Calculated properties

r²SCAN+rVV10 predicts that vacancy-compensated Be-doped wurtzite AlN (Be on 6.25% of cation sites, vacancies on 2.08% of N sites) (unstressed, one Al45Be3N47 SQS, +P to −P along the lowest unconstrained path located, 48 f.u. switched) has a volume per cation at the transition state of 20.96 Å³, a c/a ratio in the transition-state geometry of 1.609 and a calculated E_g (at the transition state) of 2.01 eV.
r2SCAN gives Cu [Fm-3m] (in shear on (111) along [-1-12], other stresses relaxed) (remark: not checked against measurements; approximate; only a few wavevectors were tested) a true stress at the onset of the first instability (elastic) of 6.22 GPa and an engineering shear strain γ at first instability of 12.4 %.
HSE06 gives a substitutional Fe impurity (Fe_Si) in silicon (charge +1, spin 3/2, about Cs symmetry, nucleus: Si with 3 Si at 2.32 to 2.37 Å and 1 Fe at 2.39 Å, 2.39 Å from the atom with the most spin, mean of 2 alike) (remark: not fully relaxed; may be spin-contaminated; not a gapped ground state in this method; sensitive to the k-mesh; rough, as it's sensitive to the k-mesh; the isotropic part lacks core polarization) a smallest-magnitude principal value of the ²⁹Si hyperfine tensor of 27.6 MHz, an intermediate-magnitude principal value of the ²⁹Si hyperfine tensor of 28.0 MHz and a largest-magnitude principal component of A(²⁹Si) of 49.6 MHz.
PBEsol ΔSCF on r²SCAN+rVV10 geometries predicts that a Ti atom (bonded to 4 N, and to O of the surface) of intact adsorbed Ti(NMe2)4 on MgO(100) (clean surface) (areal coverage of 0.71 per square nanometer) (remark: its lab check passed, but had no case like this; its calibration, in a metal, may not carry over; less sure for a transition metal in a compound) has a Ti 2p3/2 binding energy (referenced to the vacuum level of the adsorbate-free surface, calibrated to one measured line) of 460.38 eV.
RPBE predicts that Cl on Zr's site in Al3Zr [Pm-3m] (remark: not checked against measurements) has a formation energy relative to the most stable Cl site in the extreme Al-rich limit, where a native defect has zero formation energy of 0.00 eV, a formation energy relative to the most stable Cl site in the extreme Zr-rich limit, where a native defect has zero formation energy of 0.22 eV and an E_f − E_f,min for Cl sites at mid-range chemical potentials of 0.00 eV.
rev-vdW-DF2 gives N in place of one Ir atom 4.4 Å below the Ir(111) surface (N relaxes off the site) a h_N above the clean-surface top atomic plane of -4.72 Å, a displacement Δr of N from its nominal lattice site of 1.05 Å, a distance between N and the closest Ir atom of 1.99 Å, a q_Bader(N) of -0.68 e and a maximal displacement magnitude among host atoms of 0.07 Å.
r2SCAN predicts that Mg at the Σ3 (111)[1-10] symmetric tilt grain boundary in fcc Al (one solute atom per 0.83 nm²) (remark: only its sign was checked against measurements) has a ΔW_sep per solute atom (Rice-Wang), solute at the most stable site of either fracture surface, negative for embrittlement of -0.27 eV and a work of separation with solute minus that without, per area (solute at the most stable site of either fracture surface) of -0.05 J/m^2.
transition-state theory on optB88-vdW//r²SCAN+rVV10 gives the reaction [CH3S]* + MoO2Cl2 → Cl* + [CH3S]MoO2Cl at a full inhibitor layer of methanethiol (bound by MeSH → CH3S* + ½ H2; 7.8 per nm²) on clean Mo(110) (lateral cell area 1.54 nm², under 10 Pa of gas) (remark: not checked against measurements; an unconfirmed saddle; the adsorbed precursor is ionized, so this holds only at about one per cell; with estimated vibrations) a log k (base 10, k in s⁻¹) for the surface reaction from the adsorbed state at 400 °C of -2.6.
HSE06 gives Cr on Sc's site in cubic Sc2O3 [Ia-3] (on the 8a site with 6 O neighbours at a mean 2.12 Å) (remark: this method missed its lab check on levels) an emission FWHM at 300 K for electron capture in charge state +1 of 0.71 eV.
rev-vdW-DF2 gives Me-amd adsorbed on Al-terminated θ-CuAl2(001) precovered with 10.9 Al per nm² (1.46 nm² cell, Me-amd: N,N'-dimethylacetamidinate) a nearest surface Al distance from adsorbate N of 1.93 Å, a longest intra-adsorbate C-N bond length of 1.47 Å and an intra-adsorbate C–C bond length of 1.51 Å.
transition-state theory on r²SCAN+rVV10 gives the reaction Si-O + HF → Si-F + H-O of one molecule with one Si-O bond in a-SiOCN containing 11 at.% H (Si40O40N18C10H14 cell) (representative scissile bond of 1.62 Å, attacked Si center bearing 3 O and 1 N, departing O 2-fold coordinated by Si with a bond angle of 120°) (remark: not checked against measurements; the glass is a bond-switching model; may be several orders of magnitude too high; the attacked bond doesn't fully break; a higher saddle may lie on the way; no tunnelling or back reaction) a log₁₀ k (k in s⁻¹, from the reactant complex, 25 °C) of -13.9 and a log10(r/s⁻¹) for the per-bond rate r at 25 °C and an equilibrium gas pressure of 1 bar of -14.0.
HSE06 ΔSCF predicts that an In atom (bonded to 1 H at 1.76 Å, 1 O at 2.24 Å and 2 As at 2.57 to 2.63 Å; 1.0 Å into the InAs from the interface) in a stack of HfO2 on InAs(001) with In termination (remark: atoms' shifts narrowly missed their lab check; one small model of the interface) has an In 3d binding energy shift relative to the average inside the InAs layer of -0.07 eV.
HSE06 predicts that P on Si's site next to a vacancy of C in 4H-SiC [P63mc] (in its lowest form at each charge) (remark: its two charges lie on unlike sites or axes; not checked against measurements) has a charge-state transition level (0/−) referenced to the VBM of 2.49 eV, a ∂(ε(0/-1) − E_VBM)/∂P of 0 meV/GPa and a pressure coefficient of the energy separation from the (0/-1) level up to the CBM of 2 meV/GPa.
r²SCAN+rVV10//PBE0-D3(BJ) gives the gas-phase reaction Zn(N(CH3)2)(C2H5) → ZnH(C2H5) + CH3NCH2 (remark: not checked against measurements) a molar reaction enthalpy at 298 K of 111.3 kJ mol⁻¹.
scalar-relativistic ωB97M-V predicts that the Ar–Ti pair (neutral atoms, isolated) (state: lowest found, energy reference: free atoms) (remark: not checked against measurements) has a potential energy of interaction with the atoms 3 Å apart of 0.209 eV.
PBEsol ΔSCF on r²SCAN+rVV10 geometries gives a surface Co atom (bonded to 9 Co, and to C of the adsorbate; 0.1 Å above the adsorbate-free surface's top heavy atom; one of 6 alike) beside reacted AlMe3 (split into CH3Al (on Co) and 2 × CH3 (on Co)) on clean Co(0001) (areal coverage of 1.19 per square nanometer) (remark: its lab check passed, but had no case like this; other products may be lower; about the mean of a spin-split line) a Co 2p3/2 relative binding energy (substrate line set to zero) of -0.10 eV.
transition-state theory with Eckart tunneling on PBE0-D3(BJ)//ωB97X-D3(BJ) gives gas-phase ligand exchange between NbF5 and SiH2Cl2 to form NbHF4 and SiHCl2F (remark: not checked against measurements) a log10 of the high-pressure-limit rate constant (cm³ molecule⁻¹ s⁻¹) at 100 °C of -23.7, a log10 of the high-pressure-limit rate constant (cm³ molecule⁻¹ s⁻¹) at 200 °C of -21.8, a log10 of the high-pressure-limit rate constant (cm³ molecule⁻¹ s⁻¹) at 300 °C of -20.6 and a log10 of the high-pressure-limit rate constant (cm³ molecule⁻¹ s⁻¹) at 400 °C of -19.7.
r²SCAN+rVV10 predicts that the reaction Si-O + HF → Si-F + H-O of one molecule with one Si-O bond in low-density amorphous form of SiO2 (single site picked for low TS energy, d(Si–O) = 1.62 Å, attacked Si coordination 4 O, leaving O coordination 2 Si, ∠Si–O–Si = 129°, results for the product) (remark: the glass is a bond-switching model; the attacked bond doesn't fully break) has an interatomic distance from the attacked Si center to the leaving-group O of 1.91 Å, an interatomic distance from the attacked Si center to the F of the reacting molecule of 1.64 Å, a distance d(F–H) between the molecule's F and the H being transferred of 1.98 Å and a separation between the departing oxygen and the hydrogen being transferred of 0.98 Å.
HSE06-D3(BJ)//r²SCAN+rVV10 gives the reaction Ga* + 3 F* + 2 HI(g) → Ga vacancy + GaFI2(g) + 2 HF(g) at a top Ga atom (originally bonded to 5 F) on fivefold site on the (01-12) surface of GaF3 (2.01 nm² surface cell) (remark: r2SCAN+rVV10 missed its lab check on which materials etch) an overall reaction energy, normalized per atom removed of 2.84 eV.
LDA on PBEsol geometries predicts that a-CoSi2 (melt-and-quench method) (remark: not fully relaxed; a learned potential made the glass) has a density of states at the Fermi level of 0.35 states/(eV atom) and an energy above the Fm-3m crystal of 0.292 eV/atom.
r²SCAN+rVV10 gives HCl/Ni(100), clean surface (adsorbed without dissociation, 1.04/nm²) (remark: this method missed its lab check; at best metastable, as a reacted form is lower in r2SCAN+rVV10) an adsorption energy (negative if bound) of -0.47 eV.
HSE06 on r²SCAN geometries predicts that Ti on Ga's site at the threading screw (c-type) dislocation in GaN [P63mc] (Burgers vector [0001], line along [0001], lowest core structure found, one defect per 10.4 Å of line) (remark: the same calculation in r2SCAN missed its lab check in Si) has a segregation energy to the dislocation for charge state +1, sign chosen so that positive means attraction of 0.96 eV.
RPBE//rev-vdW-DF2 predicts that the reaction RuCp2(g) + 10 HCOOH(g) → Ru(s) + 20 CO(g) + 15 H2(g) (remark: this method missed its lab check, putting depositions too far uphill) has a reaction energy without zero-point or thermal corrections of 20.01 eV, a thermodynamic driving force as ΔG of reaction at 200 °C, each gas at 1 bar of -0.03 eV, a thermodynamic driving force as ΔG of reaction at 300 °C, each gas at 1 bar of -3.38 eV and a thermodynamic driving force as ΔG of reaction at 400 °C, each gas at 1 bar of -6.75 eV.
r²SCAN-D4//ωB97X-D3(BJ) predicts that the gas-phase reaction e + CF3CH2OCF2CHF2 → CHF2CF2O + CF3CH2⁺ + 2e with rearrangement of the cation (parent molecule: 1,1,2,2-tetrafluoroethyl 2,2,2-trifluoroethyl ether) has a 0 K thermochemical threshold energy of 12.54 eV.